Computed values

Compound & Symmetry & System & Functional & Mean distance to the nearest neighbour [Å] & Shortest distance from O to its first shell of neighbours [Å] & Longest distance from O to its first shell of neighbours [Å] \\
\hline
RbKSn$_{2}$O$_{3}$ & R$\bar{3}$m & (0001)-plane biaxial strain: +1%, cell clamped out of plane & DFT (PBEsol) & 2.339 & 2.062 & 2.062 \\